First-principles data

| Compound | Case | Theory | Remark | Solute binding energy at the most stable site relative to a substitutional site in bulk NiAl, negative if bound [eV] |
|---|---|---|---|---|
| Cl substituting for Ni at the Σ7 (321)[-111] symmetric tilt grain boundary in CsCl-type NiAl | one solute atom per 0.92 nm² | PBEsol | not checked against measurements; the solute relaxes over 1 Å off that site | -1.19 |